Computed values

Cl⁻ coordination to aqueous [TiCl₅(H₂O)]⁻ that releases H₂O and forms [TiCl₆]²⁻ by r²SCAN-D4/SMD//B3LYP-D4 with no outer waters (remark: the same calculation in ωB97M-V/SMD missed its lab check; the method's mean absolute error on like measurements is 8.8 log units) => log10 of the binding constant at 25 °C 2.1
centrosymmetric orthorhombic (Pbcn) Hf₀.₅Zr₀.₅O₂ with Ce dopants on 3.12% of the metal sites, fully relaxed Zr₁₆Hf₁₅CeO₆₄ supercell, one special quasi-random structure by r²SCAN+rVV10 (remark: not checked against measurements) => energy relative to the polar Pca21 phase 87.5 meV per formula unit
Si at the Cu/β-Si₃N₄ coincidence phase boundary, (111) plane of Cu against (0001) plane of β-Si₃N₄, area per solute 0.50 nm², supercell with 9:1 surface cells, rotation angle 0°, in-plane strains in Si₃N₄ of -0.3% and -0.3% by r²SCAN (remark: not checked against measurements; an idealized interface, with no sites tried inside the Si3N4; the conductor would break within itself first; the fracture surfaces are metastable; includes a transfer of charge that parted faces wouldn't have) => free-surface segregation energy from a substitutional site in bulk Cu (negative if bound) (solute on the Si3N4 fracture surface) 0.29 eV
gas-phase dissociative ionization e⁻ + TaCl2(OMe) → TaCl(OMe)⁺ + Cl + 2 e⁻ by ωB97M-V//ωB97X-D3(BJ) (remark: not checked against measurements; spin-contaminated) => thermochemical threshold energy at 0 K 12.01 eV
5-layer stack of GaSe in AbbA CaaC AbbA CaaC AbbA stacking, registry given bottom first, anions in caps by HSE06 on r²SCAN+rVV10 geometries (remark: not checked against measurements) => valence band maximum relative to the vacuum above (at Γ) -5.674 eV, share of the valence band maximum on layer 1 from the bottom 9 %, share of the valence band maximum on layer 2 from the bottom 25 %, share of the valence band maximum on layer 3 from the bottom 33 %, share of the valence band maximum on layer 4 from the bottom 25 %, share of the valence band maximum on layer 5 from the bottom 9 %
gas-phase reaction SiCl3(CH2CH2CH3) + cyclo[OSiH2OSiH2OSiH2OSiH2] → SiCl2(CH2CH2CH3)(OSiH2OSiH2OSiH2OSiH2Cl), second reactant: a molecular model of a siloxane ring of four Si; surface modeled: silica by ωB97M-V//ωB97X-D3(BJ) (remark: not checked against measurements) => reaction enthalpy at 298 K -33.6 kJ/mol, Gibbs energy of reaction at 100 °C and 1 bar 34.3 kJ/mol, Gibbs energy of reaction at 200 °C and 1 bar 53.8 kJ/mol, Gibbs energy of reaction at 300 °C and 1 bar 73.2 kJ/mol, Gibbs energy of reaction at 400 °C and 1 bar 92.6 kJ/mol
wurtzite BeO (P6₃mc, #186), Sb_Be center, q = +1, without phonon-carrier scattering, orientational average by PBEsol (partly with r²SCAN force constants) + T-matrix and Boltzmann transport (remark: the same calculation in r2SCAN missed its lab check on dopants that give free carriers; the defect's scattering is probably a little low) => lattice thermal conductivity at 300 K (1e17 defects/cm³) 370 W/(m K), lattice thermal conductivity at 300 K (1e18 defects/cm³) 358 W/(m K), lattice thermal conductivity at 300 K (1e19 defects/cm³) 289 W/(m K), lattice thermal conductivity at 300 K (1e20 defects/cm³) 115 W/(m K), lattice thermal conductivity at 300 K (1e21 defects/cm³) 21.0 W/(m K)
one Au atom on free-standing pristine monolayer 1T-PtSe2 by r²SCAN+rVV10 (remark: this method missed its lab check) => binding energy (at its deepest site, against the free atom, positive if bound) 1.54 eV, energy relative to the free atom (at the transition state for passing through) 0.80 eV, energy relative to bulk Au (at its deepest site) 2.28 eV, energy relative to bulk Au (at the transition state for passing through) 4.62 eV
clean W(110), reaction HfCl4 → HfCl3* + Cl* at a full inhibitor layer of 1-hexyne (bound by BuCCH → C6H9* + ½ H2; 5.4 per nm²), less one molecule per cell,, 10 Pa gas pressure, 1.48 nm² cell by transition-state theory on rev-vdW-DF2//r²SCAN+rVV10 (remark: not checked against measurements; from a constrained structure, not a true saddle; other bonds change too; the product can fall back, so it assumes a further step that takes 1 s; the top may be a constrained point on the way into the layer; with estimated vibrations) => log10 of the net rate per site in s⁻¹, ignoring competing reactions (150 °C) -14.7, log10 of the net rate per site in s⁻¹, ignoring competing reactions (250 °C) -13.8, log10 of the net rate per site in s⁻¹, ignoring competing reactions (350 °C) -13.8
formation of the SiH₂I⁺/Cl⁻ ion pair in electron collisions with free SiH₂ClI molecules by PBE0-D3(BJ)//ωB97X-D3(BJ) (remark: not checked against measurements) => thermochemical threshold energy at 0 K 8.70 eV
a-InGaZnO (In:Ga:Zn = 2:3:1), O vacancy (charge +1; the missing O was bonded to 1 In, 1 Ga and 1 Zn; nearest metals In at 1.9 Å, Zn at 2.3 Å, Ga at 2.6 Å, In at 3.0 Å and In at 3.2 Å) by HSE06 (remark: not checked against measurements; a learned potential made the glass) => energy relative to the mean of the two neighbouring charge states (positive if this form is never stable) 0.22 eV
wurtzite GaN, (Va_N–Ca_Ga) defect complex, total magnetic moment 1 μB for q = +1 and 0 μB for q = 0 by DD-r²SCAN (remark: such barriers missed their lab check, and real ones can be far lower) => classical capture barrier from the configuration-coordinate curves (electron capture at charge +1) 0.63 eV, Marcus capture barrier (electron capture at charge +1) 0.64 eV, Marcus capture barrier (hole capture at charge 0) 0.02 eV
L10 TiGa by r²SCAN with spin–orbit coupling (remark: not checked against measurements) => product ρλ of resistivity and mean free path (constant mean free path, along a) 8.88 ×10⁻¹⁶ Ω m², product ρλ of resistivity and mean free path (constant mean free path, along c) 12.6 ×10⁻¹⁶ Ω m², product ρλ of resistivity and mean free path (constant mean free path, averaged over directions) 9.85 ×10⁻¹⁶ Ω m²
gas-phase reaction Sc(NEtMe)3 + H2O → Sc(NEtMe)2(OH) + HNEtMe by ωB97M-V => magnitude of the transition state's imaginary frequency 137 cm-1, O-H distance in the transition state (breaking bond) 1.049 Å, Sc-N distance in the transition state (breaking bond) 2.116 Å, N-H distance in the transition state (forming bond) 1.640 Å, Sc-O distance in the transition state (forming bond) 2.219 Å
H/In₀.₂₅Ga₀.₇₅N(0001), with the reaction site excluded from the H coverage, reaction NH3(g) + CH3* → NH2* + CH4(g) (exchange with a surface group; the molecule's H atom bonds to the surface group's C atom, and the rest of the molecule stays on the surface) at a surface Ga atom, 3/4 ML H, with an H-terminated Ga neighbour, 1.11 nm² supercell by r²SCAN+rVV10 (remark: one random arrangement of the alloy) => zero-point correction to the activation barrier (from the adsorbed state) -0.17 eV, zero-point correction to the transition-state energy (relative to the separated reactants) -0.03 eV, zero-point correction to the adsorption energy before reaction 0.14 eV, zero-point correction to the reaction energy (from the separated reactants to the separated products) 0.00 eV
near-interfacial V_O defect containing 2 added H atoms, a-Al₂O₃ on a-InGaZn₄O₇, in the amorphous InGaZn₄O₇, 1.0 Å away from interface 1 by HSE06 (remark: one site in one model; a lower structure may be missing; the passivant doesn't stay bonded at the defect; not checked against measurements) => binding energy (positive if bound) relative to 2 free H atoms (Fermi level at the VBM of amorphous InGaZn4O7) 9.83 eV, binding energy (positive if bound) relative to 2 free H atoms (Fermi level at mid-gap of amorphous InGaZn4O7) 7.36 eV
non-crystalline Al₂O₃ with 7.2 surface OH groups per square nanometer, WF6 adsorbed on a full inhibitor layer of acetic acid (bound by AcOH + OH* → C2H3O2* + H2O; 5.4 per nm²), 1.11 nm² of surface per supercell by rev-vdW-DF2//r²SCAN+rVV10 (remark: not checked against measurements; one patch of a glass that a learned potential made; the reference layer relaxed to a lower form; the slab has a lower form) => molecular adsorption energy (negative if bound) -0.28 eV
O vacancy with added H near the interface of Al2O3 on GaN(0001), a-Al₂O₃/GaN(0001) Ga-face, interface 1, 0.8 Å into the a-Al₂O₃ by HISS (remark: one site in one model; the passivant doesn't stay bonded at the defect; includes a wider rearrangement of the stack; its depth differs with its charge; the same calculation in HSE06 missed its lab check) => transition level above valence band of GaN (+3/+1) 1.90 eV
gaseous NO⁻, triplet, anion of: nitric oxide by ωB97X-D3(BJ) => N-O distance 1.254 Å
gaseous RhH(CO), name: carbonylhydridorhodium by ωB97M-V without VV10//ωB97X-D3(BJ) => dipole moment 3.32 D
otherwise H-covered Si(110), reaction SiH2CH3* → SiH* + CH4(g) (elimination from an adsorbed fragment; the group's CH3 leaves with one of its own H atoms) at two bonded surface atoms (Si-SiH2CH3 and Si-H), 1.25 nm² cell by ωB97M-V//r²SCAN+rVV10 (remark: not checked against measurements) => reaction energy (to the separated products) 2.00 eV, reaction energy (to the adsorbed products, before desorption) 1.82 eV, desorption energy of the gaseous product 0.18 eV
baddeleyite-type HfO₂, Nᵢ center by r²SCAN with HSE06 band edges (remark: a lower state may be missing; a charge may not be stable; such peaks were too low in GaN) => emission peak if radiative (electron capture at charge 0) 1.61 eV
gas-phase dissociative electron attachment e⁻ + BEtCl2 → BCl2⁻ + C2H5 by B2GP-PLYP-D3(BJ)//ωB97X-D3(BJ) (remark: not checked against measurements) => thermochemical threshold energy at 0 K 3.08 eV
C vacancy near the interface of SiO₂ on the (0001) and (000-1) faces of 4H-SiC, 5.8 Å from interface 2 toward the 4H-SiC bulk, C face (0001̄) of 4H-SiC in contact with SiO₂, Si-coordinated site, CN = 4 by TASK (remark: one site in one model; a metastable level in HSE06; the same calculation in HSE06 missed its lab check) => transition level above valence band of 4H-SiC (0/-1) 2.41 eV, transition level above valence band of 4H-SiC (-1/-2) 2.29 eV
substitutional F on the Se site of freestanding single-layer Janus MoSSe (2H phase) by HSE06 (remark: a charge is only barely stable) => highest stable charge 1 e, lowest stable charge -1 e
amorphous hydrogenated silicon carbide (a-SiC:H) containing 42 at.% hydrogen (Si₄₀C₄₄H₆₀ model), reaction Si-C + HF → Si-F + H-C of one molecule with one Si-C bond, at one 1.91 Å bond picked for a low product, with the attacked Si bonded to 1 H and 3 C, and the leaving C to 1 H and 3 Si at angles of 101°, 103° and 131° to the bond, before the molecule comes by r²SCAN+rVV10 (remark: the glass is a bond-switching model) => Bader charge of the attacked Si 2.72 e, Bader charge of the leaving C -2.05 e
B-doped tetragonal (P42/nmc) HfO₂ with B on 12.5% of cation sites and compensating vacancies on 3.12% of O sites, fully relaxed Hf₂₈B₄O₆₂ supercell, one special quasi-random structure by r²SCAN+rVV10 (remark: the tetragonal cell is distorted, and is tetragonal only on average; the cell is held, and may deform if free) => effective polar phonon frequency 233 cm-1
amorphous In-Ga-Zn oxide (In:Ga:Zn = 5:1:3), Zn atom (bonded to 4 O at 1.94 to 1.98 Å), defect-free, quenched sample 4 by LAK on r²SCAN geometries (remark: such values missed their lab check; a learned potential made the glass) => quadrupole coupling C_Q of ⁶⁷Zn 17.0 MHz
N_O defect in a-In-Ga-O (In/Ga = 2/1), replacing O that was bonded to In at 2.14, 2.16, 2.20 and 2.38 Å, Fermi energy at the conduction band edge, with respect to ½N₂ and ½O₂ by HISS (remark: a learned potential made the glass; not checked against measurements, and a related check on crystals missed; a single hole may be bound too weakly; one site in one model) => formation energy (charge 0) 4.80 eV
reaction cyclo[C(CH(CH3)2)CHCH2C(CH3)CHCH]* → cymene* + H* on Ru(10-11), cymene: p-cymene by rev-vdW-DF2 (remark: this method missed its lab check; the saddle is mainly another motion than the bond's breaking) => activation barrier from the adsorbed reactant 0.39 eV
an adlayer of TaCp on Al-terminated Al3Ta(110), 1.86 nm² cell by RPBE//rev-vdW-DF2 (remark: not checked against measurements; the program warned about an electronic state) => mean formation energy per adsorbate (3.8 per nm², against Ta(s), CH4(g) and H2(g)) 6.47 eV
Ni(cyclo[CCHCHCHCH])(NO) adsorbed on Ni(111) by r²SCAN+rVV10//rev-vdW-DF2 (remark: the same calculation in rev-vdW-DF2 missed its lab check; a ligand is bound by another atom than usual) => formation energy (against Ni(s), CH4(g), NH3(g), H2O(g) and H2(g)) 7.96 eV